Crystal	Symmetry	System	Functional	Remark	¹⁷⁷Hf Fermi contact hyperfine interaction [MHz]	¹⁷⁷Hf dipolar HFC A_dip (A∥ = A_iso + 2A_dip) [MHz]
monoclinic HfO2	No. 14	W substituting for Hf paired with H at an interstitial site, charge 0, spin 1/2, about C1 symmetry, nucleus: Hf with 7 O at 2.04 to 2.25 Å, 3.31 Å from the atom with the most spin	DFT-HSE06	hardly checked against measurements for such a metal; the isotropic part lacks core polarization	7.05	0.35